{"compound": "Cd5Mg2Te7", "space_group": "R3m", "system": "-1.6% uniaxial strain along [0001]", "method": "r²SCAN", "theoretical smallest direct gap [eV]": 1.510}
{"compound": "FePt6Pd", "space_group": "Pmm2", "method": "EAM (force field)", "remark": "without LO-TO splitting", "top optical phonon [cm⁻¹]": 220}
{"compound": "Ag2CoAl3", "space_group": "P4/mmm", "method": "PBEsol", "density of states within about 0.2 eV of the Fermi level [states/eV per atom]": 0.332, "spin polarisation near the Fermi level [%]": -22.07, "shear modulus (Hill average) [GPa]": 51.60, "Young's modulus (Hill average) [GPa]": 136.5, "elastic constant C11 [GPa]": 200.8, "elastic constant C12 [GPa]": 91.44}
{"compound": "LiTaS3", "space_group": "Pnma", "system": "+1% biaxial strain in the (010) plane", "method": "evGW0@r²SCAN", "theoretical band gap [eV]": 1.65}
{"compound": "TaMnPd6", "space_group": "P4/mmm", "method": "PET-OMat-S (machine-learned potential)", "shear modulus (Hill average) [GPa]": 81.70, "Young's modulus (Hill average) [GPa]": 211.6, "elastic constant C11 [GPa]": 290.6, "elastic constant C12 [GPa]": 86.71, "elastic constant C13 [GPa]": 135.2, "elastic constant C33 [GPa]": 253.4}
{"compound": "Zn3CdHgSeTe4", "space_group": "Pm", "system": "+1.5% uniaxial strain along [010]", "method": "r²SCAN", "energy relative to the unstrained cell [meV/atom]": 1.035, "uniaxial stress, positive in tension [GPa]": 0.764}
{"compound": "Fe3As", "space_group": "Pm-3m", "method": "MACE-MPA-0 (machine-learned potential)", "lowest optical phonon at the zone centre (negative if imaginary) [cm⁻¹]": 113.7}
{"compound": "Ga5AlP2Sb4", "space_group": "C2", "method": "HSE06", "theoretical band gap [eV]": 1.30}